Calculated properties

formula, symmetry, system, expt., theory, remark, result
MgZrRuRh, F-43m, "(110) surface, 8.9 Å film", -, hybrid DFT (HSE06), -, electron work function 4.14 eV
Cd2ZnSSe2, Pm, "neutral cadmium monovacancy (V_Cd) (site 2 of 4), 48-atom host supercell, chemical potentials taken from the elemental phases", -, r2SCAN+D3(BJ)-ATM, doubtful: it includes the strain energy of another functional's geometry, ΔEf 3.54 eV
MgZn2O3, P3m1, "zinc-site gallium (Ga_Zn) (site 4 of 4), 1/16 substitution", -, DFT (PBEsol), doubtful, substitution energy E_sub -0.24 eV
cubic ZnSe, -, -, "band gap = 2.67 eV (300 K, direct)", DD-RSH-CAM, -, calculated widest DOS gap near the Fermi level EF 2.960 eV; calculated energy of the lowest unoccupied state relative to the highest occupied state 2.960 eV
Pd8Cu2In, C2/m, "(100) face, 13.2-Å-thick slab", -, DFT (r2SCAN), -, ⟨dNN⟩ 2.627 Å; geometric slab thickness excluding atomic radii 12.10 Å; smallest interatomic separation 2.500 Å
La7Ir3, P6_3mc, "neutral interstitial hydrogen (H_i), 40-atom cell, La-rich growth conditions", -, PET-OMAD-S (machine-learned potential), -, ΔEf -1.14 eV
Sr3HfFe2O9, P-3m1, "iron-site ruthenium (Ru_Fe), 1/6 substitution", -, PBEsol+U, -, total spin moment per cell 24 μ_B
ordered Cd0.4Hg0.6Te, Imm2, "(100) face, 4.6-Å-thick slab", -, hybrid DFT (HSE06), -, surface formation energy 0.13 J m⁻²
Pd8Zn2Se, P4/mmm, "P substituting for Se, 1 in 4", -, hybrid DFT (HSE06), -, N(E) within ~0.4 eV of EF 0.414 states/eV per atom
Sr2MgIn7, P-4m2, "neutral interstitial carbon (C_i), 30-atom host supercell, chemical potentials taken from the elemental phases", -, DFT (r2SCAN), -, ΔEf 3.28 eV
In4GeS3, Pmmn, -, -, vdW-DF3-opt2, doubtful: it includes the strain energy of another functional's geometry, heat of formation -0.37 eV/atom
CrB-type TaB, -, "(100) face, 9.8-Å-thick slab", -, BEEF-vdW, doubtful: it includes the strain energy of another functional's geometry, surface formation energy 4.35 J m⁻²
Nb2RhAl3, P6_3/mmc, -, -, LDA (VWN), "doubtful: the average over energy may be far from the value at the Fermi level itself, and can even change the other way", N(E) within ~0.4 eV of EF 0.585 states/eV per atom
NbSn2S6, R-3, "isolated sheet, number of layers: 2", -, DFT (r2SCAN), "doubtful: the cells may differ in a second way, such as a distortion that only some of them made, so their differences needn't come from the stated change", electron work function 6.00 eV
Hf2Se, P6_3/mmc, -, -, PET-OMat-S (machine-learned potential), -, V/N 21.1 Å³ per atom
Fischer's salt (K3CoN6O12), -, "neutral oxygen self-interstitial (O_i), 44-atom supercell", -, DFT (r2SCAN), -, largest atomic shift in the host crystal 1.174 Å
Sc4C2SbTe, P-6m2, "neutral antimony on the scandium site (Sb_Sc) (site 2 of 2), 32-atom supercell", -, MS-PBEl, -, N(E) within ~0.4 eV of EF 0.338 states/eV per atom
PbCd2ZnSe4, Cm, "(010) face, 6.4-Å-thick slab", -, DFT (PBEsol), -, surface formation energy 0.24 J m⁻²
SrPtIn2, P2_1/m, -, -, DFT (r2SCAN), -, N(E) within ~0.4 eV of EF 0.395 states/eV per atom
HfPd2Cu, Pmmn, "hafnium-site niobium (Nb_Hf), 1/8 substitution", -, DFT (r2SCAN), -, N(E) within ~0.4 eV of EF 0.401 states/eV per atom
NbW3S8, Pm, -, -, r2SCAN+D3(BJ), -, mean layer spacing 6.065 Å
Al2Te2Se, I41md, -, -, DFT (r2SCAN), -, V/N 34.9 Å³ per atom
LaAgMo2O8, I-4, -, -, DFT (PBEsol), -, heat of formation -2.20 eV/atom
Sc6PtTe2, P-62m, "(10-10) face, 20.1-Å-thick slab", -, DFT (PBEsol), -, N(E) within ~0.2 eV of EF 1.177 states/eV per atom